V2CoAl [I4/mmm], neutral V vacancy (next to 4 Al, 2 Co and 8 V), 32-atom cell
functional: DFT-LDA
density of states within about 0.4 eV of the Fermi level: 1.055 states/eV per atom
spin polarisation near the Fermi level: 0.00 %
net spin moment of the cell: 1.49 μB
largest spin moment on one atom: 0.188 μB

MoSn5 [I4/mcm], (100) surface, 3.6 Å film
functional: r2SCAN meta-GGA
surface energy: 0.84 J/m2

In2GaAlNP3 [Cm]
functional: GFN1-xTB (tight binding)
remark: doubtful: it includes the strain energy of another functional's geometry
energy of mixing from Ga3AlNP3 and In3AlNP3 in the R3m structure: -106.2 meV/atom

Ga4Ba3Si2 [No. 12]
functional: PET-OMat-S (machine-learned potential)
formation energy: -0.45 eV/atom